| compound | space group | case | functional | remark | result |
|---|---|---|---|---|---|
| surface reaction CH2C(C)O_ads → CHC(C)O_ads + H_ads on RuAl(110), Al/Ru termination | - | - | harmonic transition-state theory on RPBE//rev-vdW-DF2 | - | log10 of the forward rate constant in s⁻¹ (200 °C) -0.4; log10 of the forward rate constant in s⁻¹ (300 °C) 2.0; log10 of the forward rate constant in s⁻¹ (400 °C) 3.6; log10 of the backward rate constant in s⁻¹ (300 °C, per site at unit coverages) 2.5 |
| Ru-site Na in amorphous Ru70Ta30 | - | arithmetic mean over sites | r²SCAN | a learned potential made the glass | Bader charge of Na 0.72 e; Bader volume of Na 6.5 Å³; magnetic moment of Na 0 μB; distance from Na to its nearest atom 2.57 Å |
| near-interface carbon interstitial in Al2O3/4H-SiC(0001) | - | C-face (000-1) 4H-SiC/a-Al2O3 interface 2, 4.0 Å on the Al2O3 side, bonded to 1 Al + 2 O in the +2 state and to 5 Al in the -4 state | HISS | one site in one model; a metastable level in HSE06; includes a wider rearrangement of the stack; not converged with the cell's size; the same calculation in HSE06 missed its lab check | transition level above valence band of 4H-SiC (+1/0) 0.94 eV |
| single Pb atom on freestanding monolayer 1H-MoSe2 with an O_Se substitutional defect in the upper face | - | adsorption minimum, atom coming from beneath the sheet | r2SCAN+rVV10 | this method missed its lab check | height above the sheet's mid-plane -4.46 Å |
| baddeleyite-type HfO2 | - | complex of lanthanum on the hafnium site and aluminum on the hafnium site, charge -1, spin 1/2, about C1 symmetry, nucleus: Hf with 7 O at 2.02 to 2.32 Å, 2.13 Å from the atom with the most spin | DD-PBE0 on HSE06 geometries | this charge is never the stable one; the isotropic part lacks core polarization | isotropic ¹⁷⁷Hf hyperfine coupling a -22.6 MHz; axial ¹⁷⁷Hf hyperfine coupling b (A∥ = a + 2b) -0.70 MHz |
| manganese substituted on an Si site at the coincidence interface of tetragonal MoSi2(110) with Si-terminated 3C-polytype SiC(111) | - | areal solute density 1/0.71 nm⁻², commensurate 4:9 surface cells, θ = 0.1°, ε(SiC) = -2%, -2.3% | RPBE | the same calculation in r2SCAN missed its lab check; an idealized interface, with no sites tried inside the SiC; includes a transfer of charge that parted faces wouldn't have | Rice-Wang change in the work of separation per solute atom (negative if embrittling) (solute on the SiC fracture surface) 0.49 eV |
| thermal ALD of TiSi2 on Si/Ti-terminated C54-TiSi2(131) (axes a < b < c) from Ti(CH3CH(CH3)O)4, then SiH4, then H2 | - | doses: 10 Pa for 2 s then 100 Pa for 10 s then 100 Pa for 10 s, with 5 s purges | a mean-field microkinetic model on optB88-vdW//rev-vdW-DF2 (worse than guessing on published processes) | this model missed its lab check; growth from the precursor alone may be false; the model has no sink for the precursor's carbon, so any that stays limits growth; saturation is unsure, as dense layers rebuild the surface; no growth of TiSi2, with solid SiO2 favoured; that may be false, as this functional puts deposition too far uphill | net Si growth per cycle (300 °C) 0.00 atoms/nm²; net Ti growth per cycle (300 °C) 0.00 atoms/nm²; net Si growth per cycle (400 °C) 0.00 atoms/nm²; net Ti growth per cycle (400 °C) 0.00 atoms/nm² |
| amorphous mixed oxide of indium, gallium and zinc in the atomic proportions 2:1:3 | - | Zn atom (bonded to 4 O; 3.79 Å from the defect) at an O vacancy holding one H (charge +1; as H on metal; the missing O was bonded to 1 In, 1 Ga and 2 Zn; nearest metals Zn at 1.8 Å, Zn at 1.9 Å, In at 2.2 Å, Ga at 2.3 Å and Zn at 3.4 Å) | r²SCAN | not checked against measurements; a learned potential made the glass; without the cell's charged background, about 0.2 eV higher per unit of positive charge; with the core hole its sign may differ | initial-state Zn 1s binding-energy shift (relative to its element's mean in the defect-free film) 0.37 eV; initial-state Zn 1s binding-energy shift (relative to the same atom without the defect) 0.11 eV |
| reaction Si2H6* → 2 SiH3* on Si-terminated TaSi2(10-12) precovered with 6.5 I per nm² | - | surface cell area 1.53 nm² | harmonic transition-state theory on r2SCAN+rVV10//rev-vdW-DF2 | the same calculation in rev-vdW-DF2 missed its lab check on clean surfaces' barriers; the surface itself rearranges; the layer rearranges into a higher form than its reference, and a lower one may exist; an adsorbed state may be short-lived; the search may have missed a lower arrangement of the layer; no saddle, and the path may rise further | log10 of the backward rate constant in s⁻¹ (300 °C, per site at unit coverages) 9.8 |
| amorphous GeSe2 network | - | reaction Ge-Se + NH3 → Ge-NH2 + H-Se of one molecule with one Ge-Se bond, at a typical Ge–Se–Ge linkage of 80°, breaking bond 2.38 Å, target Ge bonded to 4 Se, leaving Se to 2 Ge | transition-state theory on r2SCAN+rVV10 | not checked against measurements; a learned potential made the glass; a higher saddle may lie on the way; no tunnelling or back reaction | log10 of the prefactor in s⁻¹ (including the zero-point term, 25 °C) 12.8; log10 of the rate constant in s⁻¹ (once the molecule is beside the bond, 400 °C) 0.5; log10 of the rate per bond in s⁻¹ (in equilibrium with the gas at 1 bar, 400 °C) -1.7; log10 of the prefactor in s⁻¹ (including the zero-point term, 400 °C) 11.8; log10 of the rate constant in s⁻¹ (once the molecule is beside the bond, 900 °C) 5.0; log10 of the rate per bond in s⁻¹ (in equilibrium with the gas at 1 bar, 900 °C) 1.6 |
| RhSi | Pnma | V_Rh–I complex, I with 5 Rh and 5 Si neighbors, one Si leaving its site to form the antisite Si_Rh | PBEsol on rescaled r2SCAN geometries | not checked against measurements; the lowest interstitial has a host atom off its site, which may take a high barrier to reach; the small cell strains the interstitial, raising its energy | binding energy of interstitial I to the vacancy (positive if they attract, without zero-point energy) 2.96 eV; binding energy of interstitial I to the vacancy (positive if they attract, with zero-point energy from r2SCAN) 2.96 eV |
| amorphous Si30B8O72 (borosilicate glass, 4 B : 15 Si) | - | reaction Si-O + HCl → Si-Cl + H-O of one molecule with one Si-O bond, reactant geometry with the molecule by one typical bond, r(Si–O) = 1.62 Å, θ(Si–O–Si) = 130°, CN(attacked Si) = 4 O, CN(leaving O) = 2 Si | r2SCAN+rVV10 | the glass is a bond-switching model | Bader charge of the attacked Si 3.27 e; Bader charge of the leaving O -1.63 e; Bader charge of the molecule's Cl -0.31 e; Bader charge of the transferred H 0.33 e |